DFT results

PbSnSeTe in #123, +3% biaxial strain in the (001) plane, other dimensions held
functional: SCAN
strain energy: 20.00 meV atom⁻¹
average in-plane stress (tensile positive): 3.217 GPa